Crystal, Space group, System, Functional, "Electron mobility (directional average, 300 K) [cm2/V·s]", μe in the basal plane at 300 K [cm2/V·s], c-axis electron mobility at 300 K [cm2/V·s], "Hole mobility at 300 K averaged over x, y and z [cm2/V·s]", Hole mobility in the ab plane at 300 K [cm2/V·s], Hole mobility μh along [001] at 300 K [cm2/V·s]
2H-WS2, P63/mmc, external pressure of 4.5 GPa, PBEsol on HSE06 bands+SOC, 340.0, 327.9, 364.2, 1569, 1950, 806.6